First-principles data

* hexagonal Pd<sub>2</sub>Si in P-62m, Cl interstitial, under 1 bar of Cl2, if no compound forms: r2SCAN meta-GGA (remark: not checked against measurements) log10 of the chlorine solubility (atoms per host atom) at 100 °C -34.1, log10 of the chlorine solubility (atoms per host atom) at 400 °C -21.0, log10 of the chlorine solubility (atoms per host atom) at 800 °C -14.9